Calculated properties

compound  case  functional  remark  result
loss of O⁻ from MnOBr2 on gas-phase electron attachment to leave neutral MnBr2  -  PBE0-D3(BJ)//ωB97X-D3(BJ)  not checked against measurements  thermochemical threshold energy at 0 K 0.92 eV
bare W(110) versus amorphous Si3N4 with surface densities of 4.3 nm⁻² NH2 and 4.3 nm⁻² NH  initial uptake of MoCl5 after the inhibitor 1-hexene (100 Pa; a layer with a one-molecule gap in each cell wherever it stays), precursor supplied at 10 Pa  transition-state theory on rev-vdW-DF2//r²SCAN+rVV10 (no better than guessing on published processes)  this method missed its lab check on sticking probabilities; first steps on ideal surfaces, not a film's selectivity; one patch of a glass that a learned potential made; the limits are for a further step that takes 1 s or no time; the slab has a lower form; this approach missed its lab check on selectivity; uptake on Si3N4 may be too high; uptake on W(110) is rough  lower limit of log10 of the uptake rate on W(110) over that on Si3N4 (550 °C) -3.3; upper limit of log10 of the uptake rate on W(110) over that on Si3N4 (550 °C) 1.4